DFT results

LiBa15Sn8Te24 (P1) by HSEsol (remark: the magnetic order is undecided) => net moment 0.02 μB per atom
HoGaGe (P63/mmc), (11-21) surface by r²SCAN (remark: perhaps lowered by a distortion) => surface energy 0.76 J/m²